gas-phase oxidative addition NbHCp2 + H2 → NbH3Cp2 by ωB97X-D3(BJ) → Hirshfeld charge of Nb in the first reactant 0.39 e, bond length r(H–H) for the reacting bond of reactant 2 0.76 angstrom, bond order (Mayer) of the second reactant's H-H bond involved in the reaction 1.00